crystal  system  method  remark  mean bond length from Ti to the ligand's sulfuryl O [Å]  mean Ti–O(aqua) distance [angstrom]  number of hydrogen bonds accepted from the solute by outer-shell water molecules  hydrogen-bond number NHB (donor: outer waters, acceptor: solute)
[Ti(SO4)(H2O)5]²⁺ in aqueous solution  pentagonal bipyramidal, singlet, ligand bound by 2 sulfuryl O; ligand, in any protonation state: sulfate  B3LYP-D4/C-PCM with 12 explicit outer waters  a species may have a lower form  2.042  2.035  8  4